| crystal | system | functional | remark | change in adsorption energy from the clean surface (positive if weaker) [eV] |
|---|---|---|---|---|
| Mo(CH2CHCH2)Cp(CO)2 adsorbed on Mo(110) precovered with 2.9 CH2CHCH2 per nm² | 1.75 nm² cell | RPBE//rev-vdW-DF2 | the same calculation in rev-vdW-DF2 missed its lab check on clean surfaces; the layer rearranges into a higher form than its reference, and a lower one may exist; an adsorbed state may be short-lived; it may split as it lands; the search may have missed a lower arrangement of the layer | 3.32 |
| chd adsorbed on Ru(0001) precovered with 1.9 (EtCp) per nm² | 1.59 nm² cell, chd: 1,3-cyclohexadiene | r2SCAN+rVV10//rev-vdW-DF2 | the same calculation in rev-vdW-DF2 missed its lab check on clean surfaces; the clean surface's cell may differ in width | 0.44 |